DFT results

crystal; space group; case; method; vacuum work function [eV]
beta-tungsten monoboride(111) surface; Cmcm; -; r2SCAN meta-GGA; 4.78
CsBaAu₂Al(010) surface; Cmcm; -; r2SCAN meta-GGA; 1.86
Zr₂Si₃Te(010) surface; Cmcm; -; r2SCAN meta-GGA; 4.86
ZrPtGa₂(010) surface; Cmcm; -; r2SCAN meta-GGA; 4.60
Ir₂Ga(110) surface; P2/m; -; r2SCAN meta-GGA; 5.04
BaScIr(001) surface; P4/nmm; -; r2SCAN meta-GGA; 2.43
Rh₅Bi₈(100) surface; P1̄; -; r²SCAN+rVV10; 4.09
Mn₈Pt₇Be(111) surface; I4/mmm; -; r2SCAN meta-GGA; 4.66
RhNb₂O₆(110) surface; P4₂/mnm; -; r2SCAN meta-GGA; 5.06
Au₃Zn(110) surface; Cmce; -; r2SCAN meta-GGA; 4.89
LiNi₃Sn₂(100) surface; Pnnm; no spin; r2SCAN meta-GGA; 4.04
NiIr(210) surface; Pnma; -; r2SCAN meta-GGA; 5.23
Ba₂La₂GeS₃(001) surface; Pmma; -; r²SCAN+rVV10; 1.82
Hf₂CBi₂(0001) surface; R3̄m; -; r²SCAN+rVV10; 4.08
ZrTiSe4; P2/m; (001) surface; rev-vdW-DF2; 5.61
ErPdGa₂(010) surface; Cmcm; -; r2SCAN meta-GGA; 4.45
L21 Ru₂VGe(211) surface; -; -; r²SCAN+rVV10; 4.38
Ni7Pd3Au2; P-1; (001) surface; r2SCAN meta-GGA; 4.97
La₇Sc₈ThO₂₄(010) surface; P1̄; -; r2SCAN meta-GGA; 2.74
titanium sesquisulfide (Ti₂S₃); P6₃/mmc; (0001) slab; r2SCAN meta-GGA; 5.56
La₄Cu₂Te₃(113) surface; C2/m; -; r2SCAN meta-GGA; 2.73
In3Se4; R-3m; (0001) surface; r²SCAN+rVV10; 5.17
TiV₂C₂(0001) surface; R3̄m; -; r2SCAN meta-GGA; 4.65
NiGaSn(011̄2) surface; R3̄m; no spin; GGA-PBEsol; 4.46